Computed values

1. Sc2Ir2Zn in #15: DFT-r2SCAN unscreened plasma energy of free electrons 2.43 eV, least unscreened plasma energy over polarisations 2.23 eV, lowest plasmon 12.24 eV, sunlight absorbed by an opaque piece 47 %, daylight through a 10 nm film 23 %, width of hyperbolic range 0.00 eV
2. PdPtGe2 in P-3m1: DFT-r2SCAN unscreened plasma energy of free electrons 7.07 eV, least unscreened plasma energy over polarisations 5.62 eV, lowest plasmon 17.41 eV, plasmonic quality −ε1/ε2 at 633 nm 0.55, sunlight absorbed by an opaque piece 33 %, daylight through a 10 nm film 29 %
3. Sc3Mg2Cu3 in #71: DFT-r2SCAN unscreened plasma energy of free electrons 4.55 eV, least unscreened plasma energy over polarisations 4.29 eV, lowest plasmon 12.53 eV, plasmonic quality −ε1/ε2 at 633 nm 0.62, sunlight absorbed by an opaque piece 38 %, daylight through a 10 nm film 39 %
4. La2PtSn2 in #12: DFT-r2SCAN unscreened plasma energy of free electrons 2.19 eV, least unscreened plasma energy over polarisations 1.73 eV, lowest plasmon 12.57 eV, sunlight absorbed by an opaque piece 51 %, daylight through a 10 nm film 26 %, width of hyperbolic range 0.00 eV